First-principles data

[scalar-relativistic r2SCAN] single gas-phase pair of neutral Ne and Cu atoms, lowest-energy state found, with respect to the isolated atoms (remark: not checked against measurements): interaction energy (1.6 Å apart) = 2.127 eV, interaction energy (1.8 Å apart) = 0.902 eV, interaction energy (2 Å apart) = 0.424 eV, interaction energy (2.2 Å apart) = 0.212 eV, interaction energy (2.4 Å apart) = 0.107 eV, interaction energy (2.6 Å apart) = 0.051 eV
[r2SCAN ΔSCF on r2SCAN+rVV10 geometries] MgO(100) (clean surface), surface Mg atom (bonded to 5 O, and to N of the adsorbate; 0.3 Å above the adsorbate-free surface's top heavy atom) beside the adsorbed product of the step SiMe3(NMe2) → SiMe3* + NMe2*, at a coverage of 0.71/nm² (remark: its lab check passed, but had no case like this; its calibration, in a metal, may not carry over; the product may have lower forms): core-level Mg 2p3/2 binding energy (from the vacuum level of the adsorbate-free surface, calibrated to one measured line) = 53.18 eV
[r2SCAN+rVV10] m-Hf₀.₅Zr₀.₅O₂ (001) slab in vacuum (P21/c, 2 cation layers), Hf and Zr ordered on alternate planes, bare slab with its in-plane cell relaxed, areas taken before relaxation (remark: not checked against measurements; the film left that phase as it relaxed, and what it became depends on the search): mean bond length in cation layer 1 (counted from the surface, mean of both faces) = 2.049 Å
[PBEsol] vacancy-compensated Ba-doped ZrO₂ (monoclinic, P21/c) with 3.12% Ba on cation sites and 1.56% vacancies on O sites, in-plane lattice fixed to the polar phase's (001) plane at -1% biaxial strain, most stable orientation of this phase, one Zr₃₁BaO₆₃ special quasirandom structure (remark: not checked against measurements): energy relative to the polar Pca21 film = -29.0 meV per formula unit